Formula & Space group & Theory & Remark & Total magnetic moment per atom [Bohr magnetons per atom] \\
\hline
LiNiAlI6 & R3 & DFT-r2SCAN & the magnetic order is undecided & 0.22 \\
rhodium germanide RhGe2 & Cmcm & DFT-r2SCAN & - & 0.00 \\
thallium lead telluride Tl2Pb2Te3 & R-3m & DFT-r2SCAN & - & 0.00 \\
Ni6IrZn3Ga2C & Pmmm & DFT-r2SCAN & - & 0.00 \\